Compound & System & Functional & Remark & Result \\
\hline
As_Si at the coincidence interface of tetragonal MoSi2(110) with elemental Ru(0001) & area per solute 1.24 nm², surface cell ratio 7:19, relative rotation 4.2°, residual Ru strain 1.6% / 1.3% & r²SCAN & this method missed its lab check; an idealized interface, with no sites tried inside the Ru; the conductor would break within itself first & Rice-Wang change in work of separation per solute atom, solute on the MoSi2 fracture surface (negative if embrittling) -0.43 eV; change in Griffith work of interfacial separation due to the solute, per unit area, solute on the MoSi2 free surface after cleavage -0.06 J/m^2 \\
Ga solute at the Σ9(221)[1-10] STGB in fcc Cu & 0.77 nm² per solute atom & RPBE & only its sign in r2SCAN was checked against measurements & Rice-Wang change in work of separation per solute atom, solute at its most stable site on either fracture surface (negative if embrittling) -0.27 eV \\
Mo at the Rh(111)/TaN(0001) coincidence interface with Ta-terminated WC-type TaN & Γ = 1/1.00 atoms/nm², 16:13 interface supercell, twisted by 13.9°, TaN lattice strained 1.5% and 1.5% & r²SCAN & this method missed its lab check; an idealized interface, with no sites tried inside the TaN; the host has moments that may be an artifact; the conductor would break within itself first & Rice-Wang change in work of separation per solute atom, solute on the TaN fracture surface (negative if embrittling) 1.57 eV; change in Griffith work of interfacial separation due to the solute, per unit area, solute on the TaN free surface after cleavage 0.25 J/m^2 \\
Ru on the Ni site at the (111) twin boundary in MnP-type NiSi & 1.14 nm² per solute atom & GGA-PBEsol & not checked against measurements; the cut leaves faces that lie above the crystal's plain ones & Rice-Wang change in work of separation per solute atom, solute left in its as-cleaved position (negative if embrittling) 0.98 eV \\
substitutional Sn on W sites at the (112)[1-10] symmetric tilt grain boundary of C11b-WSi2 & 0.82 nm² per solute atom & r²SCAN & not checked against measurements & Rice-Wang change in work of separation per solute atom, solute left in its as-cleaved position (negative if embrittling) -3.15 eV; change in ideal work of separation per area, solute remaining where cleavage leaves it -0.62 J/m^2; segregation energy at the free surface without solute redistribution after cleavage, zero at a substitutional site in bulk WSi2 (negative = segregates) -5.71 eV \\
Pnma NiSi(010) ∥ TaN(0001) (WC-type, Ta-terminated) coincidence interface with Cu on an Ni site & Γ = 1/1.42 atoms/nm², 5:19 interface supercell, twisted by 7.4°, TaN lattice strained 3.5% and -3% & GGA-PBEsol & the same calculation in r2SCAN missed its lab check; an idealized interface, with no sites tried inside the TaN; the conductor would break within itself first & Rice-Wang change in work of separation per solute atom, solute on the NiSi fracture surface (negative if embrittling) -0.26 eV \\
interfacial B interstitial in the coincidence cell of tetragonal MoSi2(110) on N-terminated WC-type TaN(0001) & Γ = 1/0.71 atoms/nm², 4:9 interface supercell, twisted by 0.1°, TaN lattice strained 2.8% and 2.5% & GGA-PBEsol & the same calculation in r2SCAN missed its lab check; an idealized interface, with no sites tried inside the TaN; the fracture surfaces are metastable & Rice-Wang change in work of separation per solute atom, solute on the MoSi2 fracture surface (negative if embrittling) 0.46 eV \\
Al_Mo at the coincidence interface of tetragonal MoSi2(110) with elemental Ti(0001) & area per solute 0.71 nm², surface cell ratio 4:9, relative rotation 0.1°, residual Ti strain 2.8% / 2.5% & RPBE & the same calculation in r2SCAN missed its lab check; an idealized interface, with no sites tried inside the Ti; the conductor would break within itself first & Rice-Wang change in work of separation per solute atom, solute on the MoSi2 fracture surface (negative if embrittling) -0.64 eV \\
P at the Ru(0001)/Ti(0001) coincidence interface & area per solute 1.01 nm², surface cell ratio 16:13, relative rotation 13.9°, residual Ti strain 2.2% / 2.2% & r²SCAN & this method missed its lab check; an idealized interface, with no sites tried inside the Ti; a lower structure may exist; the conductor would break within itself first & Rice-Wang embrittlement energy per solute atom, signed negative for embrittlers and positive for cohesion enhancers, solute ending up on the Ti fracture surface -0.91 eV; change in work of separation per unit area (solute on the Ti fracture surface) -0.14 J/m^2 \\
F interstitial at the coincidence-site-lattice interface between IrAl(110) and Ta-terminated TaN(0001) with the WC structure & Γ = 1/1.14 atoms/nm², 9:16 interface supercell, twisted by 5.9°, TaN lattice strained -0.4% and -4.2% & RPBE & the same calculation in r2SCAN missed its lab check; an idealized interface, with no sites tried inside the TaN; the conductor would break within itself first & Rice-Wang change in work of separation per solute atom, solute on the TaN fracture surface (negative if embrittling) -4.00 eV \\
Ta replacing Ti at the (113) twin boundary in C54-phase TiSi2 & one solute per 0.72 nm² of boundary, lattice parameters ordered a < b < c & RPBE & not checked against measurements; the fracture surfaces are metastable & Rice-Wang change in work of separation per solute atom, solute at its most stable site on either fracture surface (negative if embrittling) -0.08 eV \\
titanium substituting for copper at the coincidence interface of Al-terminated θ-phase CuAl2(001) with TiN(001) & Γ = 1/0.72 atoms/nm², 1:4 interface supercell, twisted by 0°, TiN lattice strained 0.3% and 0.3% & RPBE & the same calculation in r2SCAN missed its lab check; an idealized interface, with no sites tried inside the TiN; may depend strongly on the coverage & Rice-Wang change in work of separation per solute atom, solute on the CuAl2 fracture surface (negative if embrittling) 0.15 eV \\